Simulation summary

With DFT-HSE06, we obtain for Ga₈AgMg₂ (P4/mmm) a DOS within ~0.4 eV of EF of 0.316 states/eV per atom.
Calculations on the (001) In₃Pt₂Y₂ surface (C2/m) (13.6 Å thick film) with DFT-r2SCAN yield a vacuum work function of 4.05 eV.
With DFT-r2SCAN, we obtain for the neutral point defect V_Ag (13-fold site) in Ag₃ScCa₂ (P4/mmm) (24-atom cell, chemical potentials of the pure elements) a ΔEf of 1.29 eV.
With DFT-HSE06, we obtain for the (101) Ag₄PdMg₅ surface (P4/mmm) (12.7 Å thick film) a vacuum work function of 3.67 eV.
Calculations on Al₄Sb₃P (P4̄3m) with DFT-r2SCAN yield a G_VRH of 36.23 GPa, a Hill-averaged Young's modulus of 91.04 GPa, a highest zone-center phonon frequency of the computed cell of 363.3 cm-1, an alloy formation enthalpy from the F4̄3m parent compounds AlP and AlSb of 52.44 meV per atom, a ν_VRH of 0.257 and an empirical-model Hv of 5.470 GPa.
Calculations on the neutral point defect V_Sb (5-fold site) in Pd₄CaSr₂Sb₃ (P4̄m2) (30 atoms per supercell) with r2SCAN+SOC yield a DOS within ~0.4 eV of EF of 0.438 states/eV per atom.
With DFT-PBEsol, we obtain for a (101̄1) surface slab of iron monostannide (FeSn) (approximately 8 Å thick, with Ge on the outermost Sn sites) a vacuum work function of 4.73 eV.
With r2SCAN+SOC, we obtain for Cu₂Au (P6₃/mmc) a DOS within ~0.4 eV of EF of 0.309 states/eV per atom.
Calculations on the (110) surface of TaWCr2 (Fm-3m) (6.4 Å film) with DFT-r2SCAN yield a surface formation energy of 3.42 J/m^2.
Calculations on the (110) surface of RhNiAl2 (Fm-3m) (4.1 Å film) with PET-OMat-S (machine-learned potential) yield a surface formation energy of 1.60 J/m^2.
With mTASK, we obtain for Mg2VO3 (C2/m) a largest local spin magnetic moment μ_spin of 2.699 μB.
With DFT-PBEsol, we obtain for the point defect S_F in barium hexafluororhodate(IV) (BaRhF₆) (R3̄m) (1 of 18 replaced) a DOS within ~0.4 eV of EF of 0.527 states/eV per atom, a spin polarisation in the vicinity of the Fermi level of -28.43 %, a net spin magnetisation per cell of 1.994 μB and a largest local spin magnetic moment μ_spin of 0.508 μB.
With DFT-r2SCAN, we obtain for a (110)-oriented surface of disilicon carbide (Si₂C) (I4₁/amd) (5.7 Å thick film) a vacuum work function of 5.14 eV.
Calculations on PdVZr₂N (P4/mmm) with PBEsol+DMFT yield a largest screened d-shell local moment in the paramagnetic phase of 0.937 μB and a largest unscreened (instantaneous) d-shell local moment of 2.013 μB.
With DFT-PBEsol, we obtain for Ti₆CBi₂ (I4/mmm) a lowest optical phonon frequency at Γ (imaginary shown as negative) of 67.30 cm-1.
With BEEF-vdW, we obtain for Sr₂SbBr (R3̄m) a computed Eg (direct) of 1.120 eV.
With DFT-r2SCAN, we obtain for the point defect Cd_Mg (site 2 of 3) in Y₂Mg₉Sr (C2/m) (1 of 27 replaced) (remark: doubtful: it includes the strain energy of another functional's geometry) a substitution energy of -0.49 eV.
With rev-vdW-DF2, we obtain for the (110) AlWNbTi surface (P4mm) (4.6 Å thick film) (remark: doubtful: it includes the strain energy of another functional's geometry) a surface formation energy of 2.44 J/m^2.
With BLYP, we obtain for the point defect Cl_O (site 3 of 3) in Ru₂O₅ (C2/c) (1 of 20 replaced) (remark: doubtful: it includes the strain energy of another functional's geometry) a substitution energy of 2.43 eV.
With DFT-HSE06, we obtain for a neutral Y vacancy in YRuIrSi2 (I-4m2) (25-atom cell, from the pure elements) (remark: doubtful: it includes the strain energy of another functional's geometry) a ΔEf of 5.43 eV.
Calculations on the neutral point defect Ga_Pd in Ga₃PdSr₂ (P6̄m2) (24 atoms per supercell) with PBEsol+DMFT yield a largest screened d-shell local moment in the paramagnetic phase of 0.006 μB and a largest unscreened (instantaneous) d-shell local moment of 0.602 μB.
With DFT (LDA), we obtain for the point defect Cu_Pb (next to 5 S and 1 Se) in SnPb₇S₆Se₂ (P1̄) (1 of 14 replaced) (remark: doubtful: it includes the strain energy of another functional's geometry) a substitution energy of 1.96 eV.
With DFT-PBEsol, we obtain for FeAu3Al2 (P4/mmm) a DOS within ~0.4 eV of EF of 0.549 states/eV per atom, a spin polarisation in the vicinity of the Fermi level of -48.99 % and a largest local spin magnetic moment μ_spin of 2.804 μB.
Calculations on HfIn₂Cl₂Br₄ (C2/m) with DFT-PBEsol (remark: doubtful) yield an average electron effective mass of 1.26 m₀.
Calculations on a neutral Li interstitial in In5GaN4As2 (Cm) (24-atom cell, from the pure elements) with DFT-HSE06 (remark: doubtful: it includes the strain energy of another functional's geometry) yield a ΔEf of 0.02 eV.
With r2SCAN+rVV10, we obtain for a neutral Ti-on-In antisite in TiFe4In (F-43m) (24-atom cell) (remark: doubtful) a DOS within ~0.4 eV of EF of 0.647 states/eV per atom, a spin polarisation in the vicinity of the Fermi level of -24.39 %, a net spin magnetisation per cell of 30.15 μB and a largest local spin magnetic moment μ_spin of 2.482 μB.
Calculations on the (110) PtRh₃ surface (P4/mmm) (7.6 Å thick film) with r2SCAN+rVV10 yield a vacuum work function of 5.37 eV.
Calculations on Ta substituting for Al in Al (Fm-3m) (1.85% Ta) with DFT-HSE06 (remark: doubtful: the k-mesh, or the interpolation on it, may be too coarse) yield a DOS within ~0.4 eV of EF of 0.324 states/eV per atom.
Calculations on the neutral point defect Mg_Zn (15-fold site) in Zn₆Cu₆Mg (P6/mmm) (39-atom cell, chemical potentials of the pure elements) with DFT-r2SCAN yield a ΔEf of -0.17 eV.
With PET-OMAD-S (machine-learned potential), we obtain for the neutral point defect In_La (site 2 of 2) in In₁₂La₃Ca (P4/mmm) (32-atom cell, chemical potentials of the pure elements) a ΔEf of 2.11 eV.
With HSE12s, we obtain for a sheet of HfSSe (C2/c) (1 layer) a computed bandgap energy of 1.62 eV.
Calculations on Tl substituting for Sn in Na2SnBr4 (Cmmm) (1 in 4) with r2SCAN+rVV10 yield a net spin magnetisation per cell of 1 μB and a largest local spin magnetic moment μ_spin of 0.267 μB.